Within r2SCAN, tetragonal Ir5Ta4Ti in P4/mmm, #123 is found to have a volume-specific absorption cross-section σ_abs/V of a small sphere in H₂O (400–700 nm) of 8.0 μm²/μm³ and a volume-specific absorption cross-section σ_abs/V of a small sphere in H₂O (700–1350 nm) of 7.8 μm²/μm³.